{"formula": "KLaHf2O6", "sg": "Fm-3m, No. 225", "xc": "WC", "calculated E_g [eV]": 2.89}